Calculated properties

- Zn₄Cd₂SeTe₅ (P3m1), neutral cadmium vacancy defect (Vac_Cd) (site 2 of 2), 36 atoms per supercell, pure elements as reference: DFT-LDA (remark: doubtful: it includes the strain energy of another functional's geometry) formation energy 2.04 eV
- CoV₃ (Pm-3n), germanium at the vanadium position (Ge_V), 1 of 24 replaced: PET-MAD-S 1.6 (machine-learned potential) substitution energy 0.06 eV
- Ni₂Zr₃Si₄ (C2/m), hafnium at the zirconium position (Hf_Zr) (13-fold site), 1 of 9 replaced: HSE06 hybrid DFT density of states within about 0.4 eV of the Fermi level 0.281 states/eV per atom
- A15 niobium-tin, molybdenum at the tin position (Mo_Sn), 1 of 8 replaced: r²SCAN+SOC density of states within about 0.4 eV of the Fermi level 0.968 states/eV per atom